Task: estimate the mTASK result for a sheet of Pt4S3Se5 [Cm] (1 layer) (remark: doubtful).
Answer: electron affinity 3.61 eV

Q: What does GGA-PBEsol give for tin incorporated on the arsenic sublattice in monoclinic As₂Sc₃Se [C2/m] (1 in 10)?
A: The density of states within about 0.4 eV of the Fermi level is 0.295 states/eV per atom.